First-principles data

Q: What does DFT (r2SCAN) give for an N vacancy near the interface of Si3N4 on the polar faces of Al0.25Ga0.75N (1.4 Å into the amorphous Si3N4 from interface 2, the N face, (000-1), of Al0.25Ga0.75N against Si3N4, total charge +1, reaction: the N vacancy + H2 → 2 H on its cations) (remark: one path at one site in one model; the bonds that change differ from those named; the reactants have a lower arrangement; only H's modes are counted; not checked against measurements)?
A: The zero-point correction to the forward barrier (with hydrogen) is -0.027 eV, the zero-point correction to the forward barrier (with deuterium) is -0.019 eV, the zero-point correction to the reverse barrier (with hydrogen) is -0.090 eV, the zero-point correction to the reverse barrier (with deuterium) is -0.064 eV, the zero-point correction to the reaction energy (with hydrogen) is 0.063 eV and the zero-point correction to the reaction energy (with deuterium) is 0.045 eV.

Q: What does DFT (r2SCAN) give for an O vacancy near the SiO2/Si0.5Ge0.5(001) interface, Si0.5Ge0.5 coherently strained to Si (0.1 Å into the amorphous SiO2 from interface 1, total charge 0, reaction: Si-Si + HF → Si-F + H-Si) (remark: one path at one site in one model; only H's modes are counted; not checked against measurements)?
A: The zero-point correction to the forward barrier (with hydrogen) is -0.162 eV, the zero-point correction to the forward barrier (with deuterium) is -0.115 eV, the zero-point correction to the reverse barrier (with hydrogen) is -0.104 eV, the zero-point correction to the reverse barrier (with deuterium) is -0.073 eV, the zero-point correction to the reaction energy (with hydrogen) is -0.058 eV and the zero-point correction to the reaction energy (with deuterium) is -0.041 eV.

Task: estimate the DFT (r2SCAN) result for an O3≡Si• dangling bond near the SiO2/Si0.75Ge0.25(110) interface, with the Si0.75Ge0.25 pseudomorphically strained to Si (4.3 Å into the amorphous SiO2 from interface 2, total charge 0, reaction: Si-H + H2O → Si-OH + H2) (remark: one path at one site in one model; may include a change elsewhere in the stack; only H's modes are counted; not checked against measurements).
Answer: zero-point correction to the forward barrier (with hydrogen) -0.170 eV, zero-point correction to the forward barrier (with deuterium) -0.120 eV, zero-point correction to the reverse barrier (with hydrogen) 0.034 eV, zero-point correction to the reverse barrier (with deuterium) 0.024 eV, zero-point correction to the reaction energy (with hydrogen) -0.204 eV and zero-point correction to the reaction energy (with deuterium) -0.144 eV

Q: What does DFT (r2SCAN) give for a Si3≡Si• dangling bond near the HfO2/Si(001) interface (0.7 Å into the Si from interface 2, the lower (001) face of Si against HfO2, total charge 0, reaction: Si-Cl + H2O → Si-OH + HCl) (remark: one path at one site in one model; an end point may not be fully relaxed; more than one step, with one saddle converged; the path dips below its end; only H's modes are counted, with one too many at the saddle; not checked against measurements)?
A: The zero-point correction to the forward barrier (with hydrogen) is -0.030 eV, the zero-point correction to the forward barrier (with deuterium) is -0.022 eV, the zero-point correction to the reverse barrier (with hydrogen) is 0.102 eV, the zero-point correction to the reverse barrier (with deuterium) is 0.072 eV, the zero-point correction to the reaction energy (with hydrogen) is -0.132 eV and the zero-point correction to the reaction energy (with deuterium) is -0.094 eV.

Task: estimate the DFT (r2SCAN) result for a near-interfacial As-centered dangling bond (back-bond atoms: 2 Ga) in Al2O3-covered, As-terminated GaAs(001) (0.7 Å into the GaAs from interface 1, the upper As-terminated (001) face of GaAs against Al2O3, total charge 0, reaction: As-H → H in one of that atom's back bonds) (remark: one path at one site in one model; the bonds that change differ from those named; the products have a lower arrangement; only H's modes are counted, with one too many at the saddle; not checked against measurements).
Answer: zero-point correction to the forward barrier (with hydrogen) -0.015 eV, zero-point correction to the forward barrier (with deuterium) -0.011 eV, zero-point correction to the reverse barrier (with hydrogen) -0.002 eV, zero-point correction to the reverse barrier (with deuterium) -0.001 eV, zero-point correction to the reaction energy (with hydrogen) -0.013 eV and zero-point correction to the reaction energy (with deuterium) -0.009 eV

Q: What does DFT (r2SCAN) give for oxygen vacancy (V_O) in the vicinity of the Al2O3/GaN(0001) interface (1.7 Å into the amorphous Al2O3 from interface 2, the N face, (000-1), of GaN against Al2O3, total charge +1, reaction: H in the O vacancy → the vacancy + H on a nearby anion) (remark: one path at one site in one model; only H's modes are counted, with one too many at the saddle; not checked against measurements)?
A: The zero-point correction to the forward barrier (with hydrogen) is 0.097 eV, the zero-point correction to the forward barrier (with deuterium) is 0.069 eV, the zero-point correction to the reverse barrier (with hydrogen) is -0.022 eV, the zero-point correction to the reverse barrier (with deuterium) is -0.015 eV, the zero-point correction to the reaction energy (with hydrogen) is 0.119 eV and the zero-point correction to the reaction energy (with deuterium) is 0.084 eV.

Q: What does DFT (r2SCAN) give for an O vacancy near the interface of amorphous Al2O3 on ZnO(11-20) (1.7 Å into the amorphous Al2O3 from interface 1, total charge 0, reaction: the O vacancy + H2 → 2 H on its cations) (remark: one path at one site in one model; the products have a lower arrangement; only H's modes are counted, with one too many at the saddle; not checked against measurements)?
A: The zero-point correction to the forward barrier (with hydrogen) is -0.159 eV, the zero-point correction to the forward barrier (with deuterium) is -0.112 eV, the zero-point correction to the reverse barrier (with hydrogen) is -0.133 eV, the zero-point correction to the reverse barrier (with deuterium) is -0.094 eV, the zero-point correction to the reaction energy (with hydrogen) is -0.026 eV and the zero-point correction to the reaction energy (with deuterium) is -0.018 eV.